amorphous In-Ga-Zn oxide (In:Ga:Zn = 2:2:1), O atom (bonded to 1 In and 2 Ga; 2.70 Å from the defect) at interstitial H (charge -1; as H on metal; nearest metals In at 1.8 Å, Ga at 2.7 Å, In at 2.9 Å, Ga at 3.3 Å and Ga at 3.7 Å) by HSE06 on r2SCAN geometries (remark: such values missed their lab check; a learned potential made the glass; usually not the lowest form at this charge; includes a lasting rearrangement of the glass) → ¹⁷O QCC (C_Q) 6.26 MHz
monoclinic indium gallium zinc oxide (InGaZnO4) (P2/m, no. 10), W_In-V_Ga associate, Ga and Zn ordered in rows, charge +2, spin 1, on the In site with 6 O at a mean 2.19 Å, about C1 symmetry by PBEsol on HSE06 geometries → total spin population on the Ga atoms -0.01 electrons, total spin population on the In atoms 0.00 electrons, total spin population on the O atoms 1.86 electrons, total spin population on the W atoms 0.00 electrons, total spin population on the Zn atoms 0.16 electrons